{"formula": "tetragonal molybdenum ruthenium rhodium silicide Mo₂RuRh₃Si₂", "sg": "I4mm, No. 107", "case": "-1.6% strain applied along the [110] axis", "xc": "HSE06", "DOS near EF (about ±0.2 eV) [states/eV per atom]": 0.298}
{"formula": "tetragonal strontium calcium lithium nitride SrCa₂LiN", "sg": "P4/mmm, No. 123", "xc": "PBEsol", "DOS near EF (about ±0.2 eV) [states/eV per atom]": 0.718, "G_Hill [GPa]": 23.88, "E_Hill [GPa]": 59.08, "single-crystal elastic constant C11 [GPa]": 74.07, "single-crystal elastic constant C12 [GPa]": 22.27, "single-crystal elastic constant C13 [GPa]": 19.50}
{"formula": "tetragonal ZrTi₂Pd intermetallic", "sg": "P4/mmm, No. 123", "xc": "PBEsol", "DOS near EF (about ±0.2 eV) [states/eV per atom]": 0.961, "average Fermi velocity [10⁵ m/s]": 2.842, "G_Hill [GPa]": 57.18, "E_Hill [GPa]": 149.6, "single-crystal elastic constant C11 [GPa]": 205.0, "single-crystal elastic constant C12 [GPa]": 95.50}
{"formula": "cubic OTe₃Zn₄", "sg": "P4̄3m, No. 215", "xc": "r2SCAN", "remark": "doubtful", "DOS near EF (about ±0.2 eV) [states/eV per atom]": 0.175}